Compound & System & Method & Remark & E$_{ads}$ (negative for stable adsorption) [eV] \\
\hline
ZnEt2 adsorbed on bare TiN(100) & molecular adsorption, coverage 0.56 nm⁻² & vdW-DF2 & the same calculation in r2SCAN+rVV10 missed its lab check & -0.59 \\
adsorbed BH$_3$ on a fluorinated α-Al$_2$O$_3$ (0001) surface carrying 15.3 bridging F atoms per nm² & molecular adsorption, coverage 0.73 nm⁻² & ωB97M-V//r2SCAN+rVV10 & not checked against measurements; counts from the monomer, though the vapour can be largely dimers & -0.20 \\